Computed values

| compound | symmetry | case | functional | remark | result | experiment |
|---|---|---|---|---|---|---|
| Bi₂Sr₃ | R3̄c, No. 167 | neutral v_Bi center, calculated in a cell of 30 atoms | HSE06 | - | computed widest gap near the Fermi level 0.449 eV; computed gap between filled and empty levels 0.000 eV; net spin moment of the cell 1 μB; largest spin moment on one atom 0.030 μB | - |
| OZn | - | P_Zn center, substitution level 1/24 | r²SCAN+rVV10 | - | computed widest gap near the Fermi level 1.156 eV; computed gap between filled and empty levels 0.000 eV | undoped OZn (P63mc): band gap = 3.3 eV (298 K) |
| coesite (O₂Si) | C2/c, No. 15 | Se_Si center (site 2 of 2), substitution level 1/8 | r²SCAN+rVV10 | - | computed widest gap near the Fermi level 4.208 eV; computed gap between filled and empty levels 4.208 eV | undoped O2Si (amorphous, fused silica): band gap = 9.0 eV (298 K) |
| LiBaPO4 | Cc | - | HISS | - | computed widest gap near the Fermi level 7.230 eV; computed gap between filled and empty levels 7.230 eV | - |
| Br₂I₂Nb | Immm, No. 71 | S_Br center, substitution level 1/12 | HISS | - | computed widest gap near the Fermi level 1.936 eV; computed gap between filled and empty levels 1.936 eV; net spin moment of the cell 1 μB; largest spin moment on one atom 0.695 μB | - |
| ferroelectric LiTaO3 | R3c | Au substituting for Ta, 1 in 14 | HSE06 | - | computed widest gap near the Fermi level 3.514 eV; computed gap between filled and empty levels 3.514 eV | undoped LiTaO3 (R3c): band gap = 4.7 eV |
| Cd₅HgSe₄Te₂ | Cm, No. 8 | neutral v_Se center (site 1 of 4), calculated in a cell of 36 atoms | HSE12 | - | computed widest gap near the Fermi level 1.792 eV; computed gap between filled and empty levels 1.792 eV | - |
| SSe₂Te₃Zn₆ | Cm, No. 8 | Sb_Se center (site 2 of 2), substitution level 1/4 | HISS | doubtful: the cell isn't fully relaxed | computed widest gap near the Fermi level 0.718 eV; computed gap between filled and empty levels 0.000 eV; net spin moment of the cell 0.500 μB; largest spin moment on one atom 0.149 μB | - |